Compound; Symmetry; System; Method; Remark; Result
Ir2Al3; P-3m1, #164; -; MVS; -; density of states within about 0.2 eV of the Fermi level 0.491 states/eV per atom
VRuGa; I4mm, #107; -; DFT-LDA; -; "density of states within about 0.2 eV of the Fermi level 0.507 states/eV per atom; mean Fermi velocity 3.285 10⁵ m/s"
RhTi3; Pm-3m, #221; in the unit cell of RhAl3; DFT (PBEsol); -; "density of states within about 0.2 eV of the Fermi level 1.700 states/eV per atom; mean Fermi velocity 2.842 10⁵ m/s"
base-centered orthorhombic (BCO) NiTi; -; -; HSE06 hybrid DFT; -; "density of states within about 0.2 eV of the Fermi level 0.270 states/eV per atom; mean Fermi velocity 4.083 10⁵ m/s"
ScZrSi2As2; P4mm, #99; -; r2SCAN meta-GGA; -; density of states within about 0.2 eV of the Fermi level 0.500 states/eV per atom
Sc3GaO; Pm-3m, #221; -; WC; -; density of states within about 0.2 eV of the Fermi level 0.579 states/eV per atom
Na2MoBr6; R-3, #148; -; TM; -; "density of states within about 0.2 eV of the Fermi level 0.561 states/eV per atom; spin polarisation near the Fermi level 100 %; largest spin moment on one atom 1.733 μB"
MgCuO2; Cmme, #67; uniaxial strain ∥ [010]: +3%, transverse dimensions constant; PBEsol+U; -; density of states within about 0.2 eV of the Fermi level 0.256 states/eV per atom
Hf3Rh2Pt; P4/mmm, #123; -; SCAN; doubtful; density of states within about 0.2 eV of the Fermi level 0.823 states/eV per atom
Au2Ag; I4/mmm, #139; -; AM05; -; "density of states within about 0.2 eV of the Fermi level 0.283 states/eV per atom; mean Fermi velocity 11.90 10⁵ m/s"
Sc2AgZn; P4/mmm; -; SCAN; -; "density of states within about 0.2 eV of the Fermi level 0.597 states/eV per atom; mean Fermi velocity 3.932 10⁵ m/s"
Ba2AuIn3; Cm, #8; -; DFT-LDA; -; density of states within about 0.2 eV of the Fermi level 0.728 states/eV per atom
TiRuRhGe; F-43m, #216; -; WC; -; "density of states within about 0.2 eV of the Fermi level 1.265 states/eV per atom; mean Fermi velocity 1.837 10⁵ m/s"
Co3Al2Ge; Cmmm, #65; in the unit cell of Co3Ga2Ge; DFT (PBEsol); -; "density of states within about 0.2 eV of the Fermi level 0.447 states/eV per atom; spin polarisation near the Fermi level 49.35 %; largest spin moment on one atom 0.491 μB"
MoTa2W3; P-3m1, #164; -; DFT (PBEsol); -; "density of states within about 0.2 eV of the Fermi level 0.438 states/eV per atom; shear modulus (Hill average) 121.7 GPa; Young's modulus (Hill average) 318.9 GPa; elastic constant C11 435.6 GPa; elastic constant C12 194.4 GPa; elastic constant C13 207.9 GPa"
Mg2Y2LuIn; P-3m1; +1.5% biaxial strain in the (0001) plane, other dimensions held; DFT (PBEsol); -; "density of states within about 0.2 eV of the Fermi level 0.843 states/eV per atom; energy relative to the unstrained cell 5.004 meV/atom; mean in-plane stress, positive in tension 2.023 GPa"
VCr3B2; Fmm2, #42; +0.8% uniaxial deformation along [001]; WC; -; density of states within about 0.2 eV of the Fermi level 0.836 states/eV per atom
B11 TiAg; P4/nmm; +2.4% shear strain between [100] and [001]; revTPSS; -; "density of states within about 0.2 eV of the Fermi level 0.446 states/eV per atom; mean Fermi velocity 3.999 10⁵ m/s; energy relative to the unstrained cell 2.269 meV/atom; shear stress 1.802 GPa"
Ti3Fe2Ga; P4/mmm, #123; -; DFT (PBEsol); -; "density of states within about 0.2 eV of the Fermi level 0.675 states/eV per atom; shear modulus (Hill average) 72.28 GPa; Young's modulus (Hill average) 190.1 GPa; elastic constant C11 303.2 GPa; elastic constant C12 82.18 GPa; elastic constant C13 145.3 GPa"
Ba2Zn2SiSn; P-6m2; -; r2SCAN meta-GGA; -; density of states within about 0.2 eV of the Fermi level 0.242 states/eV per atom
AgCuSb; F-43m, #216; -4.5% biaxial (001) strain at constant perpendicular cell length; LDA+SOC; -; "density of states within about 0.2 eV of the Fermi level 0.315 states/eV per atom; mean Fermi velocity 10.11 10⁵ m/s"
CaYPtGa; Amm2, #38; -; DFT (PBEsol); -; "density of states within about 0.2 eV of the Fermi level 0.772 states/eV per atom; mean Fermi velocity 3.270 10⁵ m/s; shear modulus (Hill average) 21.53 GPa; Young's modulus (Hill average) 58.33 GPa; Drude plasma energy (mean over directions) 3.390 eV; resistivity times mean free path, ρλ (mean over directions) 16.92 10⁻¹⁶ Ω m²"
SrCuGe; P6_3/mmc, #194; +1.6% biaxial (11-20) strain at constant perpendicular cell length; r2SCAN meta-GGA; -; "density of states within about 0.2 eV of the Fermi level 0.713 states/eV per atom; energy relative to the unstrained cell 4.592 meV/atom; mean in-plane stress, positive in tension 1.911 GPa"
BaAu3Si; I4mm; -; LDA (VWN); -; density of states within about 0.2 eV of the Fermi level 0.431 states/eV per atom
Mo3Rh; Pm-3n, #223; -; DFT (PBEsol); -; "density of states within about 0.2 eV of the Fermi level 1.317 states/eV per atom; shear modulus (Hill average) 105.5 GPa; Young's modulus (Hill average) 281.6 GPa; elastic constant C11 516.7 GPa; elastic constant C12 168.8 GPa; elastic constant C44 74.53 GPa"
Ba2LuZrO6; C2/m, #12; -; DFT (PBEsol); -; "density of states within about 0.2 eV of the Fermi level 1.012 states/eV per atom; shear modulus (Hill average) 42.81 GPa; Young's modulus (Hill average) 115.4 GPa; Poisson's ratio (Hill average) 0.348; longitudinal speed of sound in a polycrystal 5.112 km/s; transverse speed of sound in a polycrystal 2.467 km/s"
Zr2InAl; P4/mmm, #123; (100)-plane biaxial strain: -1%; HSE06 hybrid DFT; -; "density of states within about 0.2 eV of the Fermi level 0.507 states/eV per atom; mean Fermi velocity 5.122 10⁵ m/s; energy relative to the unstrained cell 2.932 meV/atom; mean in-plane stress, positive in tension -1.994 GPa"
CoNi2Cd3; P4/mmm, #123; -; PBEsol+SOC; -; density of states within about 0.2 eV of the Fermi level 0.736 states/eV per atom
In2Se; P-3m1, #164; -1.5% biaxial (11-20) strain at constant perpendicular cell length; optB86b-vdW; -; "density of states within about 0.2 eV of the Fermi level 0.303 states/eV per atom; mean Fermi velocity 8.444 10⁵ m/s; energy relative to the unstrained cell 3.175 meV/atom; mean in-plane stress, positive in tension -1.232 GPa"
WAs2; C2/m; -1% biaxial strain in the (001) plane; DFT (PBEsol); -; "density of states within about 0.2 eV of the Fermi level 0.370 states/eV per atom; energy relative to the unstrained cell 3.349 meV/atom; mean in-plane stress, positive in tension -3.262 GPa"
TiRh5; Cmmm, #65; -; r2SCAN meta-GGA; -; density of states within about 0.2 eV of the Fermi level 1.023 states/eV per atom
BaHfBi2; R-3m, #166; (0001)-plane biaxial strain: -2%; MS-PBEl; -; "density of states within about 0.2 eV of the Fermi level 0.245 states/eV per atom; mean Fermi velocity 6.289 10⁵ m/s; energy relative to the unstrained cell 5.785 meV/atom; mean in-plane stress, positive in tension -1.298 GPa"